Mo₄GaPbC₂ [No. 187] / PET-MAD-S 1.6 (machine-learned potential) / incompressibility 183 GPa
SnSi₅ [No. 155], on the lattice of GeSi5 / PET-OMat-S (machine-learned potential) / incompressibility 97 GPa